Hf2 Mg1 Zr1 (P4mm) | DFT-HSE06 | calculated band gap: 0.0 eV
BeZn2S3 (Imm2) | DD-PBE0 | calculated band gap: 4.4 eV
Ge1 Te8 V4 (F-43m) | DFT-r2SCAN (remark: doubtful) | lowest optical phonon at the zone centre (negative if imaginary): -461.3 cm⁻¹
Ag1 Cu1 In2 S3 Se1 (P1) | DFT-PBEsol | transverse speed of sound in a polycrystal: 1.966 km/s | elastic Debye temperature: 231.7 K
C1 N1 V2 (Amm2) | PET-OMat-S (machine-learned potential) | shear modulus (Hill average): 133.5 GPa | Young's modulus (Hill average): 343.8 GPa | Poisson's ratio (Hill average): 0.287 | longitudinal speed of sound in a polycrystal: 8.993 km/s | transverse speed of sound in a polycrystal: 4.912 km/s | elastic Debye temperature: 767.5 K
HfPbGe2O8 (Cmmm) | DFT-PBEsol | volume: 11 Å³ per atom
Mg3ZnCd (Imm2) | DFT-r2SCAN | longest distance from Mg to its first shell of neighbours: 3.368 Å
B1 Ga4 Sb5 (R3m) | optB86b-vdW | density of states within about 0.2 eV of the Fermi level: 0.038 states/eV per atom
Ag1 Al6 Cu1 (Fm-3m) | SCAN (remark: doubtful) | density of states within about 0.2 eV of the Fermi level: 0.403 states/eV per atom
Au1 Pd2 Zn3 (P4/mmm), P = 5 GPa | DFT-HSE06 (remark: without LO-TO splitting) | top optical phonon: 211 cm⁻¹
magnesium germanium nitride (MgGeN2) (I-42d) | DFT (LDA) | volume: 11 Å³ per atom
CuAu-ordered copper aluminium diselenide, -1.6% [110] uniaxial strain | rVV10 (remark: without LO-TO splitting) | top optical phonon: 354 cm⁻¹
C3 Ge1 Pb3 Sn1 (R3m) | DFT-PBEsol | lowest optical phonon at the zone centre (negative if imaginary): 24.95 cm⁻¹
Mg1 P1 Rb1 (P4/nmm) | DFT-r2SCAN | lattice constant a: 4.492 Å | lattice constant c: 7.942 Å | density: 2.917 g/cm³ | mean distance to the nearest neighbour: 2.923 Å
As2 Ga3 In1 Sb2 (Pmm2) | mBEEF | energy of formation: -0.3 eV per atom
B2NP (P-4m2), +2.4% biaxial strain in the (001) plane | GFN1-xTB (tight binding) | mean electron mass: 0.82 electron masses
Al1 B1 N2 (Cm), biaxially strained by +1% in the (100) plane | r2SCAN+rVV10 | lattice constant a: 5.622 Å | lattice constant b: 2.737 Å | lattice constant c: 4.861 Å | density: 3.022 g/cm³ | mean distance to the nearest neighbour: 1.592 Å | shortest distance from B to its first shell of neighbours: 1.500 Å
Nb4 Si4 Ta1 Ti1 (P4/m) | LDA (VWN) | density of states within about 0.2 eV of the Fermi level: 0.563 states/eV per atom
Cu4 Y1 Zn2 (I4/mmm) | WC (remark: doubtful: it includes the strain energy of another functional's geometry) | energy of formation: -0.2 eV per atom
Fe1 Ti4 (I4/m) | DFT-HSE06 (remark: without LO-TO splitting) | top optical phonon: 309 cm⁻¹
AuInSb (P4/nmm) | MACE-MPA-0 (machine-learned potential) | bulk modulus: 63 GPa
Al1 In2 Lu1 S6 (R3) | DFT-PBEsol | bulk modulus: 85 GPa
Br2 Cl4 Rb2 Zr1 (I4/mmm) | GAM | volume: 33 Å³ per atom
Li1 Ni4 Sb1 (F-43m) | OFR2 (remark: doubtful: it includes the strain energy of another functional's geometry) | energy of formation: -0.1 eV per atom